| Crystal | Space group | Case | Method | Remark | Result |
|---|---|---|---|---|---|
| PdAl4Si(110) slab | I4_1/amd | 10.5 Å thick film | TM | doubtful | density of states within about 0.2 eV of the Fermi level 0.352 states/eV per atom |
| SrH4N2(001) slab | I4_1/amd | 13.6 Å thick film | HSE | - | electron affinity 1.4 eV |
| Mg4Au3Ga | P4/mmm | V_Mg^{0} center (8-fold site), supercell of 32 atoms | rMS-RPBEl | doubtful | density of states within about 0.4 eV of the Fermi level 0.283 states/eV per atom |
| Rb3AuSn4(001) slab | Pmmn | 13.1 Å thick film | r2SCAN+D3(BJ) | - | surface energy 0.5 J/m² |
| Cu3Al(11-20) slab | P3m1 | 6.6 Å thick film | r2SCAN+D4 | - | density of states within about 0.2 eV of the Fermi level 0.233 states/eV per atom |
| Y3PtIn5 | P31m | Zn_In center (9-fold site), substitution level 1/15 | GGA-PBEsol | - | substitution energy 0.1 eV |
| In10AlGaP12 | Cm | - | PET-OMat-S (machine-learned potential) | - | shear modulus (Hill average) 33.12 GPa; Young's modulus (Hill average) 84.20 GPa; highest zone-centre vibration of the computed cell 395.1 cm⁻¹; energy of mixing from In5AlP6 and In5GaP6 in the Pm structure 0.096 meV/atom; Poisson's ratio (Hill average) 0.271; Vickers hardness (empirical estimate) 5.001 GPa |
| Mn6Co5Pt(001) slab | Immm | 12.1 Å thick film | GGA-PBEsol | - | work function 4.7 eV |
| CuAl4 | I4/mmm | Ge_Al center (next to 8 Al and 4 Cu), 5% Ge substitution | GGA-PBEsol | - | density of states within about 0.4 eV of the Fermi level 0.330 states/eV per atom |
| Rh3Cu3Ni2 | Amm2 | - | rMS-RPBEl | doubtful: it includes the strain energy of another functional's geometry | energy of mixing from Rh3Ni5 and Rh3Cu5 in the Cmmm structure 29.59 meV/atom |
| Fe8Co | I4/mmm | (110) surface, 11.9 Å film | r²SCAN | - | theoretical band gap 0.0 eV |
| VW2MoSi8 | P4/mmm | W_V^{0} center, 48-atom supercell, referenced to the pure elements | GGA-PBEsol | - | formation energy 0.2 eV |
| Cd5ZnS6 | R3 | - | HSE | - | theoretical widest gap near the Fermi level 2.335 eV; theoretical gap between filled and empty levels 2.335 eV |
| Sc6As2Te3Se | P-1 | P substituting for Te (site 1 of 2), 1 in 9 | r²SCAN | - | lattice constant a 3.984 Å; lattice constant b 8.054 Å; lattice constant c 8.941 Å; mean distance from the doped site to its 6 nearest neighbours 2.650 Å; change in volume per atom -1.325 % |
| Mg3Ir2Ag | P4/mmm | - | GGA-PBEsol | - | volume 16 Å³ per atom |
| TiCo8(101) slab | I4/mmm | 9.5 Å thick film | GGA-PBEsol | doubtful | density of states within about 0.2 eV of the Fermi level 1.141 states/eV per atom; spin polarisation near the Fermi level -63.30 %; largest spin moment on one atom 1.748 μB |